First-principles data

r2SCAN run on Sr2RhPt3Sb4 in P-4m2 finished: mean Bader basin volume (Sr) = 19.1 Å³, mean Bader basin volume (Rh) = 22.1 Å³, mean Bader basin volume (Pt) = 26.0 Å³, mean Bader basin volume (Sb) = 23.3 Å³
r2SCAN+rVV10 run on K3TlBr4 in I4/mmm finished: mean Bader basin volume (K) = 22.0 Å³, mean Bader basin volume (Tl) = 33.0 Å³, mean Bader basin volume (Br) = 45.7 Å³
r2SCAN+rVV10 run on orthorhombic GeAs₂ in No. 55 finished: mean Bader basin volume (Ge) = 18.5 Å³, mean Bader basin volume (As) = 26.7 Å³
r2SCAN+rVV10 run on tetragonal Fr₂SnCl₄ in No. 139 finished: mean Bader basin volume (Fr) = 44.8 Å³, mean Bader basin volume (Sn) = 20.7 Å³, mean Bader basin volume (Cl) = 35.4 Å³
r2SCAN run on hexagonal Ba₅GaAl₅ in No. 187 finished: mean Bader basin volume (Ba) = 31.8 Å³, mean Bader basin volume (Ga) = 55.2 Å³, mean Bader basin volume (Al) = 28.2 Å³
r2SCAN run on trigonal K₂NaRhH₆ in No. 164 finished: mean Bader basin volume (K) = 22.5 Å³, mean Bader basin volume (Na) = 11.0 Å³, mean Bader basin volume (Rh) = 18.0 Å³, mean Bader basin volume (H) = 12.7 Å³
r2SCAN run on tetragonal MgIr₃In₂ in No. 123 finished: mean Bader basin volume (Mg) = 4.9 Å³, mean Bader basin volume (Ir) = 21.5 Å³, mean Bader basin volume (In) = 13.5 Å³
r2SCAN+U+rVV10 run on monoclinic W₂O₂Te₃Se₄Cl₈ in No. 9 finished: mean Bader basin volume (W) = 11.3 Å³, mean Bader basin volume (O) = 13.9 Å³, mean Bader basin volume (Te) = 27.8 Å³, mean Bader basin volume (Se) = 30.9 Å³, mean Bader basin volume (Cl) = 29.0 Å³
r2SCAN+rVV10 run on monoclinic Cs₂SnSeS₂ in No. 12 finished: mean Bader basin volume (Cs) = 40.0 Å³, mean Bader basin volume (Sn) = 19.8 Å³, mean Bader basin volume (Se) = 44.9 Å³, mean Bader basin volume (S) = 37.6 Å³
r2SCAN run on tetragonal ScHfRu₂ in No. 123 finished: mean Bader basin volume (Sc) = 10.1 Å³, mean Bader basin volume (Hf) = 12.8 Å³, mean Bader basin volume (Ru) = 21.7 Å³
r2SCAN+rVV10 run on RbSrBr3 in R-3 finished: mean Bader basin volume (Rb) = 29.3 Å³, mean Bader basin volume (Sr) = 19.8 Å³, mean Bader basin volume (Br) = 46.8 Å³
r2SCAN run on ScAg2Zn10 in Fmmm finished: mean Bader basin volume (Sc) = 13.1 Å³, mean Bader basin volume (Ag) = 17.9 Å³, mean Bader basin volume (Zn) = 15.3 Å³
r2SCAN run on orthorhombic DyRhGe₂ in No. 71 finished: mean Bader basin volume (Dy) = 16.6 Å³, mean Bader basin volume (Rh) = 19.9 Å³, mean Bader basin volume (Ge) = 19.1 Å³
r2SCAN run on GeAs2O4 in P21/c finished: mean Bader basin volume (Ge) = 18.9 Å³, mean Bader basin volume (As) = 17.8 Å³, mean Bader basin volume (O) = 14.4 Å³
r2SCAN+U+rVV10 run on orthorhombic Al₂TiBr₈ in No. 58 finished: mean Bader basin volume (Al) = 5.4 Å³, mean Bader basin volume (Ti) = 13.0 Å³, mean Bader basin volume (Br) = 38.8 Å³
r2SCAN+rVV10 run on orthorhombic TeS in No. 19 finished: mean Bader basin volume (Te) = 34.3 Å³, mean Bader basin volume (S) = 30.1 Å³
r2SCAN+rVV10 run on CuSbTe in Pnma finished: mean Bader basin volume (Cu) = 17.1 Å³, mean Bader basin volume (Sb) = 31.7 Å³, mean Bader basin volume (Te) = 35.0 Å³
r2SCAN run on monoclinic Zr₃C₂O in No. 12 finished: mean Bader basin volume (Zr) = 11.9 Å³, mean Bader basin volume (C) = 14.4 Å³, mean Bader basin volume (O) = 12.3 Å³
r2SCAN run on monoclinic Ca₂RuF₈ in No. 12 finished: mean Bader basin volume (Ca) = 11.4 Å³, mean Bader basin volume (Ru) = 10.5 Å³, mean Bader basin volume (F) = 14.4 Å³
r2SCAN run on tetragonal Hf₄RhAl in No. 97 finished: mean Bader basin volume (Hf) = 18.7 Å³, mean Bader basin volume (Rh) = 25.0 Å³, mean Bader basin volume (Al) = 17.3 Å³
r2SCAN run on monoclinic Pd₈Si₂Sb in No. 12 finished: mean Bader basin volume (Pd) = 16.2 Å³, mean Bader basin volume (Si) = 9.9 Å³, mean Bader basin volume (Sb) = 18.4 Å³
r2SCAN run on YFeNiGe2 in I-4m2 finished: mean Bader basin volume (Y) = 15.4 Å³, mean Bader basin volume (Fe) = 13.5 Å³, mean Bader basin volume (Ni) = 14.3 Å³, mean Bader basin volume (Ge) = 19.2 Å³
r2SCAN run on orthorhombic SrCu₂Zn₃ in No. 63 finished: mean Bader basin volume (Sr) = 19.9 Å³, mean Bader basin volume (Cu) = 16.1 Å³, mean Bader basin volume (Zn) = 17.9 Å³
r2SCAN run on CaYGa2 in Fm-3m finished: mean Bader basin volume (Ca) = 14.0 Å³, mean Bader basin volume (Y) = 18.0 Å³, mean Bader basin volume (Ga) = 30.6 Å³
r2SCAN+U run on monoclinic MgMn₃CrO₈ in No. 8 finished: mean Bader basin volume (Mg) = 5.4 Å³, mean Bader basin volume (Mn) = 7.2 Å³, mean Bader basin volume (Cr) = 7.8 Å³, mean Bader basin volume (O) = 13.4 Å³
r2SCAN run on monoclinic Pd₈BAs₂ in No. 12 finished: mean Bader basin volume (Pd) = 15.3 Å³, mean Bader basin volume (B) = 7.6 Å³, mean Bader basin volume (As) = 14.3 Å³
r2SCAN+rVV10 run on orthorhombic Rb₂KSnBr₅ in No. 36 finished: mean Bader basin volume (Rb) = 29.9 Å³, mean Bader basin volume (K) = 22.8 Å³, mean Bader basin volume (Sn) = 23.5 Å³, mean Bader basin volume (Br) = 41.7 Å³
r2SCAN run on rhombohedral SrZn(SeO₄)₂ in No. 148 finished: mean Bader basin volume (Sr) = 17.7 Å³, mean Bader basin volume (Zn) = 8.7 Å³, mean Bader basin volume (Se) = 8.0 Å³, mean Bader basin volume (O) = 13.9 Å³
r2SCAN run on hexagonal Mg₃Ag in No. 194 finished: mean Bader basin volume (Mg) = 8.9 Å³, mean Bader basin volume (Ag) = 52.4 Å³
r2SCAN+rVV10 run on orthorhombic Ag₅PTe₂Se₄ in No. 38 finished: mean Bader basin volume (Ag) = 21.4 Å³, mean Bader basin volume (P) = 15.5 Å³, mean Bader basin volume (Te) = 31.4 Å³, mean Bader basin volume (Se) = 27.3 Å³
r2SCAN run on orthorhombic LaPdSi₂ in No. 63 finished: mean Bader basin volume (La) = 21.5 Å³, mean Bader basin volume (Pd) = 20.4 Å³, mean Bader basin volume (Si) = 18.5 Å³
r2SCAN run on orthorhombic NbPt₅Al₄ in No. 47 finished: mean Bader basin volume (Nb) = 13.7 Å³, mean Bader basin volume (Pt) = 22.9 Å³, mean Bader basin volume (Al) = 5.0 Å³